{"compound": "Zr7Rh3", "space_group": "P63mc", "method": "r2SCAN meta-GGA", "field gradient Vzz (Rh) [×10²¹ V/m²]": 17.6, "field gradient's asymmetry (Rh)": 0.36}